Calculated properties

At the HSE06 on r2SCAN geometries level, a Zn atom (bonded to 4 O; 3.88 Å from the defect) at an O vacancy (charge 0; the missing O was bonded to 1 In, 2 Ga and 1 Zn; nearest metals In at 1.6 Å, Ga at 2.0 Å, Zn at 2.1 Å, Ga at 2.2 Å and Zn at 3.6 Å) in amorphous multicomponent oxide with In, Ga and Zn cations in a mole ratio of 1:3:2 (remark: such values missed their lab check; a learned potential made the glass) shows a quadrupole coupling C_Q of ⁶⁷Zn of -19.3 MHz.
At the ωB97M-V/SMD//B3LYP-D4 level, Ta-O cleavage by aqueous acetic acid in a TaO(OH)2-OTaO(OH)2 cluster representing Ta2O5 (extra explicit waters: 3, etchant: 1 M, path: new group binds to the metal first) (remark: this method missed its lab check; includes the metal's uptake of water; the metal may hold too few waters; forms with a further bridge, which can be much lower, were left out) shows an electronic energy of the third intermediate relative to the separated reactants (with the bond whole and a new group other than water on the metal) of -129.1 kJ/mol, an electronic energy of the fourth transition state relative to the separated reactants (Ta-O breaks) of -120.0 kJ/mol and an electronic energy of the product complex relative to the separated reactants of -136.6 kJ/mol.
At the r²SCAN level, Mo at the Ga position (Mo_Ga) in zinc-blende gallium arsenide (overall spin moment 2 μB when the defect charge is +1, 1 μB when it is 0) (remark: the spin is unsure; such energies were too low in their lab check) shows a vertical emission energy if radiative (electron capture at charge +1) of 0.20 eV, a vertical photoionization energy (electron release from charge 0) of 0.34 eV, a vertical emission energy if radiative (hole capture at charge 0) of 0.62 eV and a vertical photoionization energy (hole release from charge +1) of 0.75 eV.
According to r²SCAN, H migration by the interstitial mechanism in WSi2 in I4/mmm (at the highest saddle for diffusion in three dimensions, H next to 2 Si) has a Bader charge of H of -0.74 e and a Bader volume of H of 4.3 Å³.
At the ωB97M-V//ωB97X-D3(BJ) level, the gas-phase dissociative electron attachment e⁻ + SbCl2(OiPr) → SbCl(OiPr) + Cl⁻ (remark: not checked against measurements) shows a thermochemical threshold energy at 0 K of -0.03 eV.
According to HSE06 (partly with r2SCAN force constants) + T-matrix and Boltzmann transport, Mn at the Zn position (Mn_Zn) in zincite (zinc oxide) (charge state 0, 5 unpaired spins, isotropic average) (remark: the same calculation in r2SCAN missed its lab check; leaves out scattering by the defect's spin or reorientation) has a lattice thermal conductivity at 300 K (1e17 defects/cm³) of 54.1 W/(m K), a lattice thermal conductivity at 300 K (1e18 defects/cm³) of 54.1 W/(m K), a lattice thermal conductivity at 300 K (1e19 defects/cm³) of 54.0 W/(m K), a lattice thermal conductivity at 300 K (1e20 defects/cm³) of 52.6 W/(m K) and a lattice thermal conductivity at 300 K (1e21 defects/cm³) of 43.3 W/(m K).
According to r2SCAN+rVV10, the reaction B-N-H* + AlCl3 → B-N-AlCl2* + HCl (next cycle's ligand exchange; following N-H* + BCl3 → N-BCl2* + HCl and then N-BCl2* + NH3 → N-BCl(NH2)* + HCl and then N-BCl(NH2)* + NH3 → N-B(NH2)2* + HCl; the grafted B is bonded to one NH of the surface) on (0001) surface of β-Si3N4 covered with NH2 (6.0 nm⁻²) and NH (6.0 nm⁻²) (1.50 nm² surface cell) (remark: this method missed its lab check on barriers) has an activation barrier (from the adsorbed state) of 0.81 eV, a transition-state energy (relative to the separated reactants) of -1.46 eV, a reverse barrier (from the adsorbed products) of 0.01 eV and an overall barrier (largest rise from any state to a later one, desorption included) of 1.26 eV.
At the r2SCAN+rVV10//rev-vdW-DF2 level, adsorbed layer of P atoms on Al-terminated NiAl(100) (1.0 nm² surface supercell) (remark: not checked against measurements) shows a mean formation energy per adsorbate (14.1 per nm², against PH3(g) and H2(g)) of -0.60 eV.
According to HSE06-D3(BJ)//r2SCAN+rVV10, the reaction Al* + NMe3(g) → Al(NMe3)* at a top Al atom (originally bonded to 3 F and 3 O) on fluorinated α-phase Al2O3(0001) with 10.2 F per square nanometre (restructured surface, 1.37 nm² supercell) (remark: not checked against measurements; a state may be metastable; the surface has many rebuilt forms, and lower ones may exist) has a reaction energy of the ligand's uptake of -1.79 eV.
According to r²SCAN, Mn substituting for Ti at the coincidence interface of C54 TiSi2(001) with Ti-terminated TiN(111) (most stable site, one solute atom per 1.38 nm², matched at 7:19 surface cells, rotated by 4.2°, TiN strained by -3.1% and -3.6%, with a the shortest axis and c the longest) (remark: an idealized interface, with no sites tried inside the TiN; the host has moments that may be an artifact; the interface was relaxed in a higher electronic state) has a shortest Mn-Si distance from the solute of 2.36 Å, a shortest Mn-Ti distance from the solute of 2.87 Å, a Bader charge of the Mn solute of -0.06 e, a Hirshfeld magnetic moment of the Mn solute of 2.14 μB and a Voronoi volume of the Mn solute of 13.7 Å³.
At the r²SCAN level, a Zn atom (bonded to 4 O; 3.23 Å from the defect) at an O vacancy with one H 2.3 Å away (charge -1; as H on metal; the missing O was bonded to 2 Ga and 1 Zn; the metals nearest to the vacant site are Ga at 1.6 Å, Ga at 1.8 Å, Zn at 2.5 Å, Zn at 2.9 Å and Zn at 3.3 Å) in amorphous ternary oxide containing gallium and zinc in a mole ratio of 1 to 5 (remark: such values missed their lab check; a learned potential made the glass; metals trap two of the electrons, and in HSE06 such forms are almost never as stable as charge +1) shows a quadrupole coupling C_Q of ⁶⁷Zn of 22.3 MHz and a field-gradient asymmetry η of 0.62.
According to r2SCAN on HSE06 geometries, the Al–W complex (Al_Zr–W_Hf) in HfZrO4 (HZO) in Pc (polar orthorhombic phase, Hf and Zr in alternate (001) planes, charge -2, spin 3/2, about C1 symmetry, nucleus: Zr with 7 O at 2.05 to 2.24 Å, 3.42 Å from the atom with the most spin) (remark: hardly checked against measurements for such a metal; the isotropic part is numerically unsure by about 3 MHz; the isotropic part lacks core polarization; in a test radical the isotropic part was over 25% off the all-electron value) has an isotropic ⁹¹Zr hyperfine coupling a of -5.12 MHz.
According to optB88-vdW//rev-vdW-DF2, the reaction TiCpCl* → TiCl* + (Cp)* on Si/Ti-terminated Ti5Si3(0001) (remark: this method puts whole depositions too far uphill; the program warned about an electronic state) has a reaction energy (each species adsorbed separately) of 0.31 eV.
At the HSE06-D3(BJ)//r2SCAN+rVV10 with a ωB97M-V cluster correction level, the reaction B(C2H5)2* → BH(C2H5)* + C2H4(g) (β-hydride elimination; the group's β H atom goes to the B atom that bore the alkyl) at the two atoms of one dimer (Si-B(C2H5)2 and Si-H) on Si(001) 2x1 (rest of the surface covered with H) (2.36 nm² surface cell) (remark: not checked against measurements; a lower path may exist; no saddle was found) shows an activation barrier of 1.64 eV.
At the ωB97M-V/C-PCM//B3LYP-D4 level, the aqueous cleavage of the Ge-N bond of Ge(OH)3-NHGeH3 (a cluster model of germanium oxynitride) by water (associative mechanism in pure water, 3 extra explicit H2O, alternative to the lowest-energy path found) (remark: this method missed its lab check) shows a Gibbs energy barrier at 25 °C (largest rise from the reactants or any minimum reached first) of 64.0 kJ/mol.
According to r²SCAN, a P vacancy (V_P) in zinc-blende gallium phosphide (overall spin moment 1 μB when the defect charge is +2, 0 μB when it is +1) (remark: one charge is never the lowest (negative U); one charge would lose its carrier to a band; such barriers missed their lab check, and real ones can be far lower) has a classical capture barrier from the configuration-coordinate curves (hole capture at charge +1) of 0.24 eV.
At the optB88-vdW//rev-vdW-DF2 level, cyclo[CCHCHCHCH](ads) → cyclo[CCCHCHCH](ads) + H(ads) over Al/Cu-terminated θ-CuAl2(101) (remark: not checked against measurements) shows a reaction energy (each species adsorbed separately) of 0.28 eV.
According to GGA-PBEsol, randomly placed Nb atoms on Ru sites in Ru in P63/mmc (3.1 per 100 lattice sites) has a shortest distance from Nb to the nearest Nb of 2.75 Å, a shortest distance from Nb to the nearest Ru of 2.60 Å and a shortest distance from Ru to the nearest Ru of 2.58 Å.
At the PBEsol ΔSCF on r2SCAN+rVV10 geometries level, a C atom (bonded to 3 H and N; one of 2 alike) of intact adsorbed SiH3(NMe2) on Ir(111)-(2×2) with 0.25 ML of O in fcc sites (adsorbed at an areal density of 0.98/nm²) (remark: not checked against measurements; at best metastable, as a reacted form is lower) shows a core-level C 1s binding-energy shift (relative to C bonded to 3 H and N in gaseous SiH3(NMe2), after adding the adsorbate-free surface's work function) of -0.76 eV.
According to harmonic transition-state theory on rev-vdW-DF2, the reaction Ru(C6H6)(chd)* → Ru(cyclo[CH2CHCHCHCHCH])(C6H6)* + H* on Al-terminated RuAl(100) precovered with 22.3 Ru per nm² (1.61 nm² cell, chd: 1,3-cyclohexadiene) (remark: this method missed its lab check on clean surfaces' barriers; the barrier may be far too high, as the path may not begin at the reactant's lowest pose; the saddle has no imaginary mode on a rigid slab; the program warned about an electronic state; the search may have missed a lower arrangement of the layer; DFT didn't follow the whole path; may be too fast, as any rise to the separated fragments isn't counted) has a log10 of the reaction probability per collision from the gas (300 °C) of 0.0.
According to PBEsol on rescaled r2SCAN geometries, an unsupported 0.46-nm-thick nanosheet with (10-10) faces, made of Al3Ir in P6_3/mmc (4 atomic layers, Al-terminated on both sides, T = 300 K, transport along [1-210]) (remark: not checked against measurements; partly reconstructed from the ideal cut) has a ballistic conductance per width (Fermi level shifted by -0.2 eV) of 3.92 G₀/nm, a ballistic conductance per width (Fermi level shifted by -0.1 eV) of 3.62 G₀/nm, a ballistic conductance per width (Fermi level shifted by +0.1 eV) of 3.52 G₀/nm and a ballistic conductance per width (Fermi level shifted by +0.2 eV) of 3.34 G₀/nm.
According to LDA on r2SCAN+rVV10 geometries, an MFM capacitor at V = 0 (film: Pca21 Hf0.5Zr0.5O2 (001), both electrodes: TiN (111) with Ti termination) (8 cation planes thick, ordered alloy, rock-salt TiN strained to fit the film, abrupt single-domain model, polarization counted from cubic fluorite, polarized from bottom to top, with one added O atom between cation planes 3 and 4 from the bottom, one per 79 Å², neutral cell) (remark: not checked against measurements; the film became distorted at an interface) has a formation energy of the added O (relative to O2 at 0 K, uncorrected) of -3.17 eV.
At the HSE06 on r2SCAN geometries level, a Zn atom (bonded to 4 O; 3.45 Å from the defect) at interstitial H (charge +1; as a hydroxyl; nearest metals Ga at 2.5 Å, Zn at 2.6 Å, Zn at 2.7 Å, Ga at 2.8 Å and Zn at 3.0 Å) in amorphous ternary oxide containing gallium and zinc in a mole ratio of 1 to 2 (remark: such values missed their lab check; a learned potential made the glass; includes a lasting rearrangement of the glass) shows a quadrupole coupling C_Q of ⁶⁷Zn of -17.6 MHz.
At the HSE06 on r2SCAN geometries level, an In atom (bonded to 6 O at 2.12 to 2.33 Å) in amorphous ternary oxide containing indium and zinc in a mole ratio of 2 to 1 (defect-free quenched configuration #5) (remark: such values missed their lab check, which had only other elements; a learned potential made the glass) shows a quadrupole coupling C_Q of ¹¹⁵In of -165 MHz.
At the rev-vdW-DF2 level, HCOOH adsorbed on bare Ni(111) (coverage 1.20 per nm², intact) (remark: the same calculation in r2SCAN+rVV10 missed its lab check) shows an adsorption energy (negative if bound) of -0.67 eV.
At the r2SCAN-D4/SMD//B3LYP-D4 level, Si-O scission by HF(aq) + H3O⁺(aq) in Si(OH)3-OAl(OH)2(H2O) (Al silicate cluster) (microsolvated by 3 additional H2O, c(preassociated etchant) = 1 mol/L, associative path) (remark: this method missed its lab check; the metal has fewer neighbors than in many solids, so may react far more easily than its film; the metal may hold too few waters; forms with a further bridge, which can be much lower, were left out) shows a log10 of the Eyring rate per bond in s⁻¹ (25 °C, 1 mol/L of preassociated etchant) of 3.9.
At the r²SCAN level, Re on W's site next to interstitial H in 2H-WSe2 in P63/mmc (2H polytype, at the measured lattice, charge +1, C2v symmetry, local vibrational mode: the highest of 3) shows a harmonic wavenumber of 1430 cm-1, a harmonic wavenumber (72-site cell, one k-point) of 1399 cm-1 and a harmonic wavenumber (D in place of the defect's H) of 1014 cm-1.
According to r2SCAN with HSE06 band edges, interstitial Ar in InAl3As4 in P-43m (an ordered alloy, in the growth that favours it most, with chemical potentials relative to the elements of 0 eV for Ar) (remark: a lower state may be missing; not checked against measurements) has a formation energy with Fermi level at valence band top (charge +2) of 3.75 eV, a formation energy with Fermi level at valence band top (charge +1) of 4.26 eV, a formation energy with Fermi level at valence band top (charge 0) of 4.31 eV and a formation energy with Fermi level in mid gap of 4.31 eV.
At the r2SCAN on HSE06 geometries level, Mn at the Si position (Mn_Si) in zinc-blende GeSi (an ordered alloy, charge +1, spin 1, about Td symmetry, nucleus: Si with 4 Ge at 2.40 Å, 5.55 Å from the atom with the most spin, mean of 6 alike) (remark: may be spin-contaminated; the isotropic part lacks core polarization) shows an isotropic ²⁹Si hyperfine coupling a of -0.56 MHz and an axial ²⁹Si hyperfine coupling b (A∥ = a + 2b) of -0.26 MHz.
At the r²SCAN level, an O atom (bonded to 3 In and 1 Zn at 1.92 to 2.28 Å) in amorphous ternary oxide containing indium and zinc in a mole ratio of 1 to 3 (defect-free quenched configuration #7) (remark: such values missed their lab check; a learned potential made the glass) shows a quadrupole coupling C_Q of ¹⁷O of -1.78 MHz and a field-gradient asymmetry η of 0.65.
At the RPBE ΔSCF on r2SCAN+rVV10 geometries level, a Ti atom (in Cl3Ti; bonded to 3 Cl, and to 4 W of the surface) of the adsorbed product of the step TiCl4 → TiCl3* + Cl* on bare W(110) surface (adsorbed at an areal density of 0.88/nm²) (remark: its lab check passed, but had no case like this; its calibration, in a metal, may not carry over; the product may have lower forms; less sure for a transition metal in a compound) shows a core-level Ti 2p3/2 binding energy (from the Fermi level, calibrated to one measured line) of 454.66 eV.
According to HSE, (N_O + F) near the a-SiO2/a-InGaZnO4 interface (model 2) (distance from interface 1 into the amorphous InGaZnO4: 3.5 Å) (remark: one site in one model; the glass itself may hold the carrier; includes a wider rearrangement of the stack; an unsure charge correction; its depth differs with its charge; this method missed its lab check) has a transition level above valence band of amorphous InGaZnO4 (+4/-2) of 2.29 eV.